With HSE06 on r²SCAN geometries, we obtain for an O atom (bonded to 1 In and 2 Ga; 3.74 Å from the defect) (the higher in coupling of 2 such) at interstitial H (charge +1; as a hydroxyl; nearest metals Ga at 2.3 Å, Ga at 2.3 Å, Ga at 2.5 Å, Ga at 2.9 Å and In at 3.2 Å) in a-InGaO (In:Ga = 1:1) (remark: such values missed their lab check; a learned potential made the glass) a C_Q(¹⁷O) of 5.48 MHz. Calculations on gaseous CdO (name: cadmium monoxide) with B2GP-PLYP-D3(BJ)//ωB97X-D3(BJ) (remark: not checked against measurements; spin-contaminated; the neutral has a lower form) yield a vertical IP of 8.64 eV and an adiabatic ionization potential of 8.57 eV. With DFT-r2SCAN, we obtain for an O atom (bonded to 2 Ga and 1 Zn; 2.83 Å from the defect) at an O vacancy holding two H (charge 0; as two H on metals; the missing O was bonded to 3 In and 1 Ga; nearest metals Ga at 1.9 Å, In at 2.3 Å, In at 2.3 Å, In at 2.4 Å and In at 3.5 Å) in a-In–Ga–Zn–O with cation ratio In:Ga:Zn = 5:1:3 (remark: such values missed their lab check; a learned potential made the glass) a C_Q(¹⁷O) of 4.89 MHz and a η$_Q$ of 0.49. Calculations on the Al adatom on Al/Lu-terminated C15 Al2Lu(110) (ideal cut, lowest-energy termination) with RPBE + transition-state theory with r²SCAN vibrations (remark: the same calculation in r2SCAN missed its lab check on pure metals' adatoms; a lower path may exist; this ideal face wouldn't be stable in equilibrium) yield a decimal logarithm of the defect diffusivity in cm²/s for surface migration across [-110] at 300 °C of -16.7. With DFT-r2SCAN, we obtain for Ta (tantalum) in Im-3m (tensile axis ∥ [110], all other σ$_{ij}$ = 0) a transverse strain ε_[001] under an applied tensile strain of 1% of -0.5 %, a transverse strain ε_[001] under an applied tensile strain of 2.5% of -1.1 %, a transverse strain ε_[001] under an applied tensile strain of 5% of -2.3 % and a transverse strain ε_[001] under an applied tensile strain of 7.5% of -3.9 %. Calculations on the aqueous equilibrium [FeCl2(H2O)4]⁺ ⇌ [FeCl2(OH)(H2O)2] + H2O + H⁺ with PBE0-D3(BJ)/SMD//B3LYP-D4 with 12 explicit outer waters (remark: the same calculation in ωB97M-V/SMD missed its lab check; the method's mean absolute error on like measurements is 2.2 log units) yield an acidity constant pK_a at 25 °C of 1.0. With ωB97M-V//r²SCAN+rVV10 with a CCSD(T) cluster correction, we obtain for the etch step (*CH2)2(*O)SiF + H(g) → (*CH2)(*O)SiHF + *CH2• (H• breaking the Si-C back bond, from the Si side; CH2 in place of two of the site's O neighbours) on silanol-terminated alpha-cristobalite SiO$_2$ (101) surface, 4.9 OH nm⁻², all single silanols (1.63 nm² surface cell) (remark: not checked against measurements) an adsorption energy before reaction (negative if bound) of 0.01 eV and a reaction energy relative to the separated reactants of 0.17 eV. With r²SCAN-D4/SMD//B3LYP-D4, we obtain for Ge–O scission by OH⁻(aq) in the Ge(OH)$_3$-OSiH$_3$ cluster representing the oxide of SiGe (3 additional explicit water molecules, 1 M etchant, associative pathway, not the lowest path found) (remark: this method missed its lab check) a Gibbs free energy of activation ΔG‡ at 25 °C for the greatest climb from the reactants or any previously reached minimum of 29.8 kJ mol⁻¹. With PBEsol ΔSCF on r²SCAN+rVV10 geometries, we obtain for an N atom (bonded to 2 C and Hf; one of 2 alike) of intact adsorbed Hf(NEtMe)4 on clean m-HfO$_2$(-111) (adsorption density 0.76 nm⁻²) (remark: its lab check passed, but had no case like this) an E$_B$(N 1s) (adsorbate-free surface E$_{vac}$ = 0, calibrated to one experimental line) of 402.45 eV. With DFT (LDA), we obtain for a 4-layer stack of MoS2 in AbA BcB AbA BcB stacking (sites lettered from the bottom, anions in capitals, doped by two symmetric gates, carriers at 300 K, atoms held fixed, steps are vacuum above minus below, each extrapolated to the plane midway between the outermost atoms) (remark: the same calculation in r2SCAN+rVV10 missed its lab check) a step in electrostatic potential with 3×10¹³ excess electrons per cm² of -60.8 mV. Calculations on a free pair of neutral zirconium and palladium atoms (lowest-lying state found, measured from the free-atom dissociation limit) with scalar-relativistic LDA (remark: not checked against measurements) yield an E$_{int}$ at R = 0.7 Å of 896.8 eV, an E$_{int}$ at R = 0.8 Å of 530.1 eV, an E$_{int}$ at R = 0.9 Å of 312.0 eV, an E$_{int}$ at R = 1 Å of 186.4 eV, an E$_{int}$ at R = 1.1 Å of 113.0 eV and an E$_{int}$ at R = 1.2 Å of 68.74 eV. Calculations on the reaction C2H5* → H* + C2H4(g) (β-hydride elimination; the group's β H atom goes to a surface Ge atom that is two bonds from its site) at the two atoms of one dimer (Ge-C2H5 and Ge-H) on Ge(001) 2×1 surface without co-adsorbates (2.56 nm² surface cell) with RPBE//r²SCAN+rVV10 (remark: not checked against measurements) yield an E$_{rxn}$ to fully separated products of 1.35 eV, a ΔE$_{rxn}$ (adsorbed products, before desorption) of 1.31 eV and a desorption energy of the gas-phase product of 0.04 eV.